Calculated properties

[PBE+D3(BJ)] VWS2Se2 (P3m1): a-axis length = 3.215 Å, c-axis lattice parameter = 12.23 Å, density ρ = 6.931 g cm⁻³, average nearest-neighbour interatomic distance = 2.419 Å, shortest W–neighbor distance in the first coordination shell = 2.409 Å, longest W–neighbour distance in the first coordination sphere = 2.532 Å
[SevenNet-0 (machine-learned potential)] NbMoO5 (Amm2): mean atomic volume = 14 Å³ per atom
[r2SCAN] Sn4PbS5 (I4/mmm), biaxially strained by -0.75% in the (001) plane: mean atomic volume = 25 Å³ per atom
[PBEsol] Sn2CdBa (Amm2): a-axis length = 4.418 Å, unit-cell parameter b = 4.496 Å, c-axis lattice parameter = 13.33 Å, density ρ = 6.112 g cm⁻³, average nearest-neighbour interatomic distance = 3.097 Å
[PET-MAD-S 1.6 (machine-learned potential)] Ta2Nb5VN8 (P3m1), at 3 GPa: mean atomic volume = 13 Å³ per atom
[PBE] ReTiSi (P-62m), [0001] axis strained uniaxially by +1% (remark: without LO-TO splitting): maximum zone-center phonon frequency (no LO-TO splitting) = 469 cm⁻¹
[PBE] TiSnO2S (P4/mmm): density ρ = 4.980 g cm⁻³, average nearest-neighbour interatomic distance = 2.231 Å, a-axis length = 3.919 Å, c-axis lattice parameter = 5.008 Å, average distance from the Sn site to its 4 nearest neighbors = 2.771 Å
[PBEsol] La2AuCuSe4 (Pma2), -1.2% biaxial strain in the (001) plane: directionally averaged hole effective mass (harmonic mean) = 0.827 m0, ΔE vs. the undeformed cell = 1.918 meV atom⁻¹, direction-averaged in-plane stress σip (positive for tension) = -1.075 GPa
[PBE+D3(BJ)] ZrSSe (P-3m1): lowest q = 0 optical phonon frequency ν_opt (minus sign if imaginary) = 30.90 cm⁻¹
[PBEsol] Mo2SSe3, sheet, +1.6% in-plane biaxial strain (remark: doubtful): electron affinity (EA) = 4.3 eV
[PBEsol] Cr3Ti4N7 (C2/m), lattice fixed to that of Zr4Cr3N7: magnetization M = 0.5 μB per atom
[RPBE] SnPbO2 (P4mm): calculated min. direct gap = 1.885 eV